SiO2 (P6222), +2% biaxial strain in the (0001) plane, other dimensions held
functional: DFT (PBEsol)
computed E_g: 5.36 eV
measured: unstrained SiO2 (α-quartz, P3121): band gap 8.9 eV